Computed values

a search for hops corrected in HSE06 (with a learned potential, which alone relaxed some or all structures) gives dolomite-type MnSn(BO3)2 (ion: H, by: interstitial, directions: 3) a HSE06 hydrogen interstitial migration energy for three-dimensional diffusion of 0.951 eV.
a search for hops corrected in HSE06 (with a learned potential, which alone relaxed some or all structures) predicts that V3MoO6 (R3) has a HSE06 hydrogen interstitial migration energy for three-dimensional diffusion of 0.678 eV.